Calculated properties

| compound | case | theory | remark | result |
|---|---|---|---|---|
| amorphous Sb39Ge22Se39 | - | r2SCAN+rVV10 | a learned potential made the glass; its conductivities tend to be high | Cahill-Watson-Pohl minimum thermal conductivity at room temperature 0.30 W/m-K; Cahill minimum lattice thermal conductivity κ<sub>min</sub> at high temperature 0.31 W/m-K; v<sub>L</sub> 2.52 km/s; shear sound velocity 1.39 km/s |
| LaSiO glass (atomic ratio La:Si:O = 18.2:18.2:63.6) | C<sub>i</sub> center, mean over sites | HSE06 | this method failed its lab check; a learned potential made the glass | (-4/-3) defect level above the top of the valence band 4.05 eV; (-4/-3) defect level below the bottom of the conduction band 1.79 eV; (+2/+4) defect level above the top of the valence band 2.38 eV; (+2/+4) defect level below the bottom of the conduction band 3.45 eV; (0/+2) defect level above the top of the valence band 3.55 eV; (0/+2) defect level below the bottom of the conduction band 2.29 eV |